ordered In0.75Al0.25Bi (P-43m, #215)
functional: r2SCAN+rVV10
ρ: 6.91 g cm⁻³
signed distance to the hull of all other phases (positive above): 11 meV per atom
cohesive energy: 2.75 eV/atom
DOS at E_F: 0.01 per eV per atom

Na2CdSnS4 (I-4)
functional: HSE06
net spin moment: 0.00 μB/atom

In4Rh2Hf5 (Pbam, #55)
functional: r²SCAN
E_f: -0.56 eV/atom

Cu2SiSeS2 (Imm2, #44), temperature: 300, mass of: Se, mass: 127.6
functional: Boltzmann equation in r2SCAN, with Se's mass set to 127.6
average lattice thermal conductivity at 300 K (BTE, r2SCAN) with the atomic mass of one element changed: 5.05 W/(m K)
largest eigenvalue of κ_lat (r2SCAN, phonon BTE, T = 300 K, one element's mass altered): 6.59 W/(m K)
lowest directional κ_L at 300 K (r2SCAN, phonon BTE, mass of one element altered): 4.02 W/(m K)
lattice thermal conductivity anisotropy κ_max/κ_min at 300 K with one element's mass changed (BTE, r2SCAN): 1.64
isotopically pure average lattice thermal conductivity at 300 K (r2SCAN, BTE, one element's mass changed): 5.12 W/(m K)
average phonon linewidth-to-frequency ratio at 300 K from the r2SCAN Boltzmann transport equation with the mass of one element modified: 2.97 %

PtGeSe (Pca21)
functional: r²SCAN
ρ: 10.33 g cm⁻³
signed distance to the hull of all other phases (positive above): -187 meV per atom
cohesive energy: 4.65 eV/atom
lab value: density = 10.57 g/cm³ (X-ray density)

PtZn2O4 (Imma, #74)
functional: r2SCAN+rVV10
net spin moment: 0.00 μB/atom

SnAl2ZnP4 (I-42m, #121)
functional: r²SCAN
κ_lat along the a axis at 300 K from the phonon Boltzmann equation in r2SCAN: 37.25 W/(m K)
r2SCAN lattice thermal conductivity κ_L in the b direction at 300 K from the phonon Boltzmann equation: 37.25 W/(m K)
c-axis lattice thermal conductivity at 300 K from the Boltzmann transport equation with r2SCAN: 27.85 W/(m K)
phonon mean free path at which the normalized cumulative κ_L reaches 0.5 (BTE with r2SCAN, T = 300 K): 422.9 nm
κ_L (avg., isotopically pure, 300 K, r2SCAN-BTE): 35.94 W/(m K)
four-phonon scattering fraction for heat-carrying modes at 300 K from the Boltzmann transport equation with r2SCAN: 6.6 %

Li4UO5 (I4/m)
functional: r²SCAN
E_f: -2.71 eV/atom
lab value: formation enthalpy = -2639.4 kJ/mol (298.15 K, solution calorimetry)

chalcopyrite magnesium germanium diarsenide
functional: r2SCAN+rVV10
κ_lat along the a axis at 300 K from the phonon Boltzmann equation in r2SCAN: 14.29 W/(m K)
r2SCAN lattice thermal conductivity κ_L in the b direction at 300 K from the phonon Boltzmann equation: 14.29 W/(m K)
c-axis lattice thermal conductivity at 300 K from the Boltzmann transport equation with r2SCAN: 15.96 W/(m K)
phonon mean free path at which the normalized cumulative κ_L reaches 0.5 (BTE with r2SCAN, T = 300 K): 165.1 nm
κ_L (avg., isotopically pure, 300 K, r2SCAN-BTE): 15.17 W/(m K)
four-phonon scattering fraction for heat-carrying modes at 300 K from the Boltzmann transport equation with r2SCAN: 10.0 %

lithium ruthenate (10-1) surface (C2/m, #12)
functional: r²SCAN
IP: 4.38 eV

In3Pt2 (P-3m1, #164)
functional: r²SCAN
lowest principal value of ρ_e-ph at 300 K from the r2SCAN functional: 7.73 μΩ-cm

SnBeAg2S4 (I-4, #82)
functional: a fit to the RPA's screening (on r2SCAN's bands)
range-separation parameter: 1.26 Å⁻¹

RaNb2O6 (C2221)
functional: r²SCAN
κ_lat along the a axis at 300 K from the phonon Boltzmann equation in r2SCAN: 2.38 W/(m K)
r2SCAN lattice thermal conductivity κ_L in the b direction at 300 K from the phonon Boltzmann equation: 1.79 W/(m K)
c-axis lattice thermal conductivity at 300 K from the Boltzmann transport equation with r2SCAN: 1.80 W/(m K)
phonon mean free path at which the normalized cumulative κ_L reaches 0.5 (BTE with r2SCAN, T = 300 K): 16.1 nm
κ_L (avg., isotopically pure, 300 K, r2SCAN-BTE): 1.99 W/(m K)
four-phonon scattering fraction for heat-carrying modes at 300 K from the Boltzmann transport equation with r2SCAN: 7.7 %

InPdEr (P-62m, #189)
functional: r²SCAN
remark: 4f moments left out
net spin moment: 0.00 μB/atom

ordered Mg1.5Zn0.5Ag3 (P4mm, #99)
functional: r²SCAN
net spin moment: 0.00 μB/atom

RhSbAs (P21), no spin
functional: r²SCAN
ρ: 8.38 g cm⁻³
cohesive energy: 4.12 eV/atom
lab value: RhSbAs (arsenopyrite, P21/c): density = 8.55 g/cm³ (298 K)